DFT results

defect chalcopyrite CdAl2Se4 (space group I-4) by DFT-r2SCAN -> net moment 0.00 μB per atom
stannite Cu$_2$GeHgS$_4$ by DFT-r2SCAN -> energy of the cheapest swap of two unlike atoms 0.34 eV
Ba$_3$BiSn$_4$ (space group Cmcm) by r²SCAN+rVV10 -> energy of formation -0.77 eV per atom
Ba$_3$Nb$_2$O$_7$ (space group I4/mmm), neutral O vacancy (V$_{\mathrm{O}}$), O-rich growth conditions by DFT-r2SCAN -> defect formation energy 6.34 eV
Fe5Co2 (space group R-3m), (11-20) surface by DFT-r2SCAN -> adsorption energy of O by r2SCAN -1.039 eV
Al$_4$C$_5$Ta$_2$ (space group R$\bar{3}$m) by DFT-r2SCAN -> volume 11.2 Å³ per atom
NaTbO2 (space group I41/amd) by DFT-r2SCAN -> bulk modulus 107 GPa
Ba$_2$La$_2$MgO$_{12}$Ti$_3$ (space group R$\bar{3}$m) by DFT-HSE06 -> calculated band gap 3.93 eV